First-principles data

According to r²SCAN+rVV10, CsI3Br3 (space group P1, no. 1) has a calculated bandgap energy of 1.8 eV. According to r2SCAN, AcBiSb2O8 (space group P2, no. 3) has a calculated bandgap energy of 3.0 eV. At the HSE06 level, LiBH3 (space group C2/m, no. 12) shows a calculated bandgap energy of 6.2 eV. At the r2SCAN level, Sr2GaHf2N5 (space group P3m1, no. 156) shows a calculated bandgap energy of 1.0 eV. According to HSE06, Tl3Bi2I9 (space group P-3m1, no. 164) has a calculated bandgap energy of 2.4 eV. At the HSE06 level, Mn2SnS4 (space group Cmmm, no. 65) shows a calculated bandgap energy of 1.4 eV. According to HSE06, β-Tl2TeO3 has a calculated bandgap energy of 2.6 eV. At the HSE06 level, AlBr2F (space group Immm, no. 71) shows a calculated bandgap energy of 4.8 eV. According to HSE06, BeNH (space group P4/nmm, no. 129) has a calculated bandgap energy of 4.7 eV. According to HSE06, Sn2O3 (space group Pmn21, no. 31) has a calculated bandgap energy of 2.1 eV. At the HSE06 level, CaMg2Sb2 (space group P-3m1, no. 164) shows a calculated bandgap energy of 1.4 eV. At the r2SCAN level, LuScNi3B6 (space group Amm2, no. 38) shows a calculated bandgap energy of 0.0 eV. According to HSE06, KLiSiF6 (space group P312, no. 149) has a calculated bandgap energy of 9.7 eV. At the HSE06 level, CuCl (space group I4/m) shows a calculated bandgap energy of 3.7 eV. As measured, CuCl (F-43m) has a band gap of 3.4 eV (direct). At the DD-r²SCANH with spin-orbit coupling level, 9R-BaGeO3 shows a calculated bandgap energy of 4.9 eV. At the HSE06 level, AgAlS2 (space group P3m1, no. 156) shows a calculated bandgap energy of 2.9 eV. Measurements on AgAlS2 (chalcopyrite, I-42d) find a band gap of 3.13 eV. According to HSE06, KNaAg2Cl4 (space group Cmmm, no. 65) has a calculated bandgap energy of 2.9 eV. At the r²SCAN+rVV10 level, Cs2BeGeSe4 (space group Fddd, no. 70) shows a calculated bandgap energy of 2.3 eV. At the HSE06 level, MgB2C2 (space group I4/mcm, no. 140) shows a calculated bandgap energy of 1.5 eV. According to r2SCAN, PdGa2 (space group Fm-3m, no. 225) has a calculated bandgap energy of 0.0 eV. At the r2SCAN level, Li2Mg2Hg5Cd (space group P4/mmm, no. 123) shows a calculated bandgap energy of 0.0 eV. At the PBEsol level, YZn2 (space group Imma) shows a calculated bandgap energy of 0.0 eV. According to HSE06, KNaO (space group P-62m, no. 189) has a calculated bandgap energy of 3.4 eV. At the r2SCAN level, Nb2Be (space group I4/mcm, no. 140) shows a calculated bandgap energy of 0.0 eV.